Simulation summary

Compound & Theory & Remark & Result \\
\hline
Li$_2$O(111) on top of TiCoSb(110) & r2SCAN+rVV10 & - & work of separation 0.91 J/m²; shortest distance across 1.89 Å; interface dipole -2.71 eV \\
P63/mmc SrIn2P2(0001) on P-62m CaAgAs(10-10) & r2SCAN+rVV10 & - & work of separation 1.96 J/m²; shortest distance across 2.60 Å; interface dipole 0.31 eV \\
Ta$_3$AlC$_2$(0001) on top of MnS(100) & r2SCAN+rVV10 & this method failed a lab check: work of separation & work of separation 2.40 J/m² \\
Ta$_2$N(0001) on top of ZrB$_2$(10-11) & r2SCAN+rVV10 & - & work of separation 4.65 J/m²; shortest distance across 2.16 Å; contact potential 0.83 eV \\
Ge$_2$Sb$_2$Te$_5$(0001) on top of hexagonal MoS$_2$(0001) & r2SCAN+rVV10 & - & work of separation 0.29 J/m²; shortest distance across 3.55 Å; interface dipole -0.17 eV \\
Re(0001) on MoO2(100) (tugarinovite structure) & r2SCAN+rVV10 & - & work of separation 2.11 J/m²; work of adhesion (at most twice the metal's surface energy) 2.11 J/m²; contact angle 110 degrees; spacing 1.66 Å \\
InSe(0001) (P6$_3$/mmc) on top of In$_4$Sn$_3$O$_{12}$(001) & r2SCAN+rVV10 & - & work of separation 0.32 J/m²; shortest distance across 2.84 Å; interface dipole -0.39 eV \\
W(110) bonded to WO$_3$(−101) (monoclinic tungsten trioxide type) & r2SCAN+rVV10 & this method failed its lab check & work of separation 1.34 J/m²; work of adhesion (at most twice the metal's surface energy) 1.34 J/m²; contact angle 131 degrees \\
Pm-3n Nb3Sn(100) on Pm-3m YZn(100) & r2SCAN+rVV10 & - & work of separation 3.01 J/m²; shortest distance across 2.51 Å; contact potential -0.67 eV \\
R-3m B(10-11) on F-43m InAs(111)A & r2SCAN+rVV10 & - & work of separation 2.09 J/m²; shortest distance across 2.06 Å; interface dipole 1.06 eV \\
tetragonal YSi$_2$(103) on top of LaNbO$_4$(010) & r2SCAN+rVV10 & this method failed a lab check: work of separation & work of separation 0.67 J/m² \\
Im-3m W(110) on P4mm PbTiO3(100) & r2SCAN+rVV10 & this method failed a lab check: work of separation & work of separation 2.25 J/m² \\
Fd-3m MgAl2O4(110) on P31c Si3N4(10-10) & r2SCAN+rVV10 & - & work of separation 3.14 J/m²; shortest distance across 1.62 Å; interface dipole -1.95 eV \\
Pt$_2$Si(101) on top of tetragonal MoO$_2$(001) & r2SCAN+rVV10 & - & work of separation 1.33 J/m²; shortest distance across 2.53 Å; contact potential 0.85 eV \\
ScPt(110) on top of Ga$_2$AsP(100) [zincblende (110)] & r2SCAN+rVV10 & this method failed a lab check: work of separation & work of separation 2.02 J/m² \\
TaNi$_2$(112) on top of Ra(110) & r2SCAN+rVV10 & - & work of separation 2.36 J/m²; shortest distance across 3.16 Å; contact potential 2.08 eV \\
R-3m B(11-20) on R-3c AlF3(11-20) & r2SCAN+rVV10 & - & work of separation 1.83 J/m²; shortest distance across 1.47 Å; interface dipole -1.62 eV \\
F-43m ScPdSb(110) on I4/mmm La2O2Te(103) & r2SCAN+rVV10 & - & work of separation 1.02 J/m²; shortest distance across 2.01 Å; interface dipole 1.08 eV \\
CoAl(110) bonded to SrF$_2$(110) (fluorite type) & r2SCAN+rVV10 & this method failed a lab check: a work of adhesion's change between two substrates & work of separation 0.54 J/m²; work of adhesion (at most twice the metal's surface energy) 0.54 J/m²; contact angle 143 degrees \\
Re(0001) bonded to Zr-terminated ZrB$_2$(0001) (aluminium diboride type) & r2SCAN+rVV10 & - & work of separation 4.91 J/m²; work of adhesion (at most twice the metal's surface energy) 4.91 J/m²; contact angle 58 degrees; spacing 2.50 Å \\
Ibam Ba2ZnAs2(010) on R-3c TeO3(10-11) & r2SCAN+rVV10 & - & work of separation 2.68 J/m²; shortest distance across 1.76 Å; interface dipole -3.36 eV \\
SrSn(010) on top of GaAs(110) & r2SCAN+rVV10 & this method failed a lab check: work of separation & work of separation 0.82 J/m² \\
rhombohedral MoS$_2$(0001) on top of AgInSe$_2$(103) & r2SCAN+rVV10 & - & work of separation 0.23 J/m²; shortest distance across 3.16 Å; interface dipole -0.03 eV \\
Cd(0001) on top of Rh(111) & r2SCAN+rVV10 & - & work of separation 2.87 J/m²; shortest distance across 2.63 Å; contact potential -1.23 eV \\